crystal	theory	remark	result
amorphous Si36Ga9As6Se49	r²SCAN with HSE06's shift	a learned potential made the glass	real part of the refractive index at 1550 nm 2.568
a-S48Sb5Te47	r²SCAN with HSE06's shift	a learned potential made the glass	real part of the refractive index at 1550 nm 4.075
amorphous Ti55Bi45 oxide	r²SCAN+rVV10	a learned potential made the glass	material density 6.429 g/cm³; Young's modulus 85.2 GPa; mean coordination of the cations 5.64; average bond length d_avg 2.125 Å; E_form -2.52 eV atom⁻¹
a-B0.39C0.25N0.25Si0.11 (density 2.916 g/cm³)	r²SCAN with HSE06's shift	a learned potential made the glass; this method failed a lab check: refractive index	real part of the refractive index at 633 nm 2.640
a-Si–C–H (15 at.% Si, 35 at.% C and 50 at.% H, density 1.864 g/cm³)	r2SCAN	a learned potential made the glass	static relative permittivity 4.92
a-Si0.56B0.44OxNy (N/(N+O) = 0.22)	r²SCAN+rVV10	a learned potential made the glass	material density 2.137 g/cm³; Young's modulus 64.8 GPa; mean coordination of the cations 3.52; average bond length d_avg 1.556 Å; E_form -2.32 eV atom⁻¹
a-Si0.65B0.18P0.17O1.995	r²SCAN+rVV10	a learned potential made the glass	material density 2.187 g/cm³; Young's modulus 56.8 GPa; mean coordination of the cations 3.85; average bond length d_avg 1.572 Å; E_form -2.75 eV atom⁻¹
a-Si0.51B0.49OxNy (N/(N+O) = 0.46)	r2SCAN	a learned potential made the glass	static relative permittivity 4.91
amorphous Ge30Te50S20	r²SCAN with HSE06's shift	a learned potential made the glass	real part of the refractive index at 1550 nm 3.598
a-Ta0.31Ti0.31Si0.17Te0.21O2.155	r²SCAN with HSE06's shift	a learned potential made the glass	computed Eg (Tauc) 4.18 eV; real part of the refractive index at 633 nm 2.059
a-Hf0.63Mg0.37OxNy (N/(N+O) = 0.5)	r2SCAN	a learned potential made the glass	static relative permittivity 20.0
amorphous Ge84Al16 oxide	r²SCAN with HSE06's shift	a learned potential made the glass	computed Eg (Tauc) 4.58 eV; real part of the refractive index at 633 nm 1.643
amorphous Si33Ge5Se62	r²SCAN with HSE06's shift	a learned potential made the glass	real part of the refractive index at 1550 nm 2.225
a-Zn0.8W0.2O1.4	r²SCAN+rVV10	a learned potential made the glass	material density 5.971 g/cm³; Young's modulus 68.7 GPa; mean coordination of the cations 4.44; average bond length d_avg 1.951 Å; E_form -1.78 eV atom⁻¹
a-Al0.405Si0.375Ta0.12Y0.1O1.807	r2SCAN	a learned potential made the glass	E_form -3.08 eV atom⁻¹
a-Ag5Sb45Se50	r2SCAN	a learned potential made the glass	static relative permittivity 27.7